First-principles data

r2SCAN+rVV10 gives a shorted capacitor of wurtzite Al0.67Sc0.33N (0001) on Pt(111) and under Zr-ended ZrN(111) (8 cation planes thick, ordered alloy with zigzag chains of the rarer cation, fcc Pt and rock-salt ZrN strained to fit the film, abrupt single-domain model, polarized away from the top interface) (remark: not checked against measurements) an electric field in the film perpendicular to the interfaces (positive in the polarisation direction) of 7.2 MV/cm.